Computed values

Calculations on MgCd3SeTeS2 [Amm2] with HSE06 hybrid DFT yield a volumetric mass density of 4.683 g cm⁻³, a ⟨dNN⟩ of 2.568 angstrom, an a-axis length of 4.310 angstrom, a b lattice parameter of 8.585 angstrom, a unit-cell edge length c of 12.12 angstrom and an average bond length from Te to its 4 closest atoms of 2.760 angstrom.